Calculated properties

tetragonal Ir2GeSi2 in I4/mmm, +0.75% biaxial strain in the (001) plane
functional: GGA-PBEsol
lattice parameter a: 4.106 Å
unit cell dimension c: 9.449 Å
ρ_calc: 10.70 g/cm^3
average nearest-neighbor distance: 2.504 Å
shortest Ge–X distance (X in the first shell): 3.126 Å
maximum first-shell Ge–neighbour separation r_max: 3.130 Å

tetragonal Ti2Mo2CN in I-4m2, +1.2% biaxial strain in the (100) plane
functional: r2SCAN meta-GGA
computed band gap E_g: 0.00 eV

trigonal AlBNP in P3m1, -3% biaxial strain in the (0001) plane, other dimensions held
functional: r2SCAN meta-GGA
hole conductivity effective mass (directional harmonic mean): 0.372 mₑ
energy relative to the unstrained structure: 33.34 meV per atom
mean in-plane stress (negative in compression): -16.40 GPa

monoclinic GeSi2 in C2/m
functional: PBE0@PBE
computed lowest direct bandgap: 2.290 eV

NbVN2 in Pmm2, +1.5% biaxial strain in the (001) plane
functional: r2SCAN meta-GGA
volume: 9.9 Å3/atom

hexagonal FeCo7 in P-6m2, +1.6% biaxial strain in the (0001) plane
functional: MEAM (force field)
volume: 11.4 Å3/atom

normal spinel Mg2TiO4
functional: GGA-PBEsol
lattice parameter a: 8.379 Å
ρ_calc: 3.623 g/cm^3
average nearest-neighbor distance: 1.907 Å
shortest O–X distance (X in the first shell): 1.837 Å
maximum first-shell O–neighbour separation r_max: 1.837 Å
experiment: a = 8.44 Å (spinel, inverse spinel), density = 3.53 g/cm³ (spinel, X-ray density)

trigonal Ga5AlSb6 in P3m1, +1.5% biaxial strain in the (11-20) plane
functional: GGA-PBEsol
volume: 29.3 Å3/atom